Calculated properties

At the r²SCAN level, AgCo2La (space group P4/mmm, #123) (remark: without LO-TO splitting) shows a highest zone-center phonon of 194 cm-1.
According to r²SCAN, Cd4SSeTe2 (space group R3m, #160) (+1% (0001) biaxial strain, out-of-plane dimension fixed) (remark: without LO-TO splitting) has a highest zone-center phonon of 262 cm-1.
At the PET-OMat-S (machine-learned potential) level, AlCu2Ta (space group P4/mmm, #123) (remark: without LO-TO splitting) shows a highest zone-center phonon of 281 cm-1.
At the MACE-MPA-0 (machine-learned potential) level, AlCuNi2 (space group Pmmm, #47) (remark: without LO-TO splitting) shows a highest zone-center phonon of 294 cm-1.
At the MACE-MPA-0 (machine-learned potential) level, CN3Ta4 (space group Pmm2, #25) (remark: without LO-TO splitting) shows a highest zone-center phonon of 547 cm-1.
At the MACE-MPA-0+D3(BJ) (machine-learned potential) level, AlHfO6Ta (space group P42nm, #102) (remark: without LO-TO splitting) shows a highest zone-center phonon of 825 cm-1.
At the PBEsol level, HfNb5 (space group Cmmm, #65) (remark: without LO-TO splitting) shows a highest zone-center phonon of 186 cm-1.
According to PET-OMat-S (machine-learned potential), Hf2VW (space group Fm-3m, #225) (remark: without LO-TO splitting) has a highest zone-center phonon of 167 cm-1.
According to PET-OMat-S (machine-learned potential), MoTa7 (space group Cmmm, #65) (remark: without LO-TO splitting) has a highest zone-center phonon of 186 cm-1.
At the r²SCAN level, Co4LuY3 (space group Cm, #8) (under 7.5 GPa pressure) (remark: without LO-TO splitting) shows a highest zone-center phonon of 274 cm-1.
According to CHGNet 0.3.0 (machine-learned potential), La2NiP2 (space group I4/mmm, #139) (biaxial ε∥ = +3%, (100) plane) (remark: without LO-TO splitting) has a highest zone-center phonon of 320 cm-1.
At the r²SCAN level, As2CsF8Rb (space group C2, #5) (remark: without LO-TO splitting) shows a highest zone-center phonon of 647 cm-1.
At the PBEsol level, D019 Fe3Sn (space group P63/mmc) (+3.6% shear strain between [11-20] and [0001]) (remark: without LO-TO splitting) shows a highest zone-center phonon of 272 cm-1.
According to PBEsol, AlIn3Te6 (space group R3, #146) (remark: without LO-TO splitting) has a highest zone-center phonon of 233 cm-1.
According to PBEsol, BaLa3Pd (space group I4mm) (remark: without LO-TO splitting) has a highest zone-center phonon of 139 cm-1.
At the LDA level, BiIr2SbZr2 (space group P-4m2, #115) (remark: without LO-TO splitting) shows a highest zone-center phonon of 230 cm-1.